* methylated a-SiO2 representing SiOCH, with surface densities of 2.8 nm⁻² for Si-CH3 and 1.4 nm⁻² for OH, reaction O-H* + Ru(C6H6)(chd) → O-Ru(C6H6)(chd·H)* (Ru(C6H6)(chd) = (benzene)(1,3-cyclohexadiene)ruthenium) at a full inhibitor layer of (dimethylamino)trimethylsilane (bound by SiMe3(NMe2) + H* → SiC3H9* + C2H7N; 0.7 per nm²), 1.45 nm² surface unit cell, gas-phase pressure of 10 Pa: transition-state theory on ωB97M-V//r2SCAN+rVV10 (remark: not checked against measurements; one patch of a glass that a learned potential made; the slab may have a lower form; with estimated vibrations) Arrhenius activation energy of the reaction from the adsorbed state (250 °C) 1.89 eV, log10 of the rate constant of the reaction from the adsorbed state in s⁻¹ (250 °C) -6.6, log10 of the reverse rate constant in s⁻¹ (250 °C) 0.2, log10 of the forward rate per site in s⁻¹, ignoring the reverse reaction (250 °C) -14.5